Relaxed structures from a DFT study of the gas-phase reaction CoCp2 + Si(OH)4 → Co(OSi(OH)3)Cp + CpH; second reactant: a molecular model of a silanol, in a model with no Si-H, surface modeled: silica

They can include metastable forms and fragments. Learned potentials proposed many of the starting structures.

A free molecule (5 C, 1 Co, 8 H, 4 O and 1 Si atoms, quartet), relaxed in ωB97X-D3(BJ):
19
pbc="F F F"
Co 0.241 -0.106 0.004
C 2.337 -0.956 0.439
H 2.505 -1.856 1.031
C 2.225 0.367 0.946
H 2.331 0.663 1.99
C 1.96 1.24 -0.15
H 1.849 2.323 -0.095
C 1.895 0.446 -1.334
H 1.716 0.814 -2.345
C 2.123 -0.912 -0.964
H 2.129 -1.767 -1.641
O -1.191 -1.168 0.689
Si -2.424 -0.216 0.373
O -1.618 0.955 -0.552
H -1.912 1.87 -0.511
O -3.129 0.651 1.571
H -3.96 0.309 1.914
O -3.657 -0.927 -0.444
H -3.419 -1.729 -0.92
